Calculated properties

r2SCAN molecular dynamics run on aluminium trifluoride, F knock-on, α-AlF3, CN = 2 (Al), 176 atoms, 0 K, knock-on ~3° off an anti-bond direction (away from the bonded neighbour), 29° from the closest bond, θ_c = 57°, miss distance 0.8 Å to the F atom 5.0 Å in front (remark: not checked against measurements; from the kinematics of one head-on collision with a free atom) finished: threshold Xe ion energy for any lasting displacement damage = 84.7 eV, minimum electron kinetic energy to reach the recoil threshold for any residual lattice damage = 258 keV
r2SCAN molecular dynamics run on Si2N2O, recoiling N atom, sinoite structure, axes c < b < a, bonded to 3 Si, 200-atom cell at 0 K, kicked along [-0.17 1 -0.64], 54° from pointing at a bonded neighbour, on a line that passes 1.4 Å from the Si atom 1.0 Å ahead (remark: this method missed its lab check in oxides; from the kinematics of one head-on collision with a free atom) finished: threshold Xe ion energy for any lasting displacement damage = 47.1 eV, minimum electron kinetic energy to reach the recoil threshold for any residual lattice damage = 95.7 keV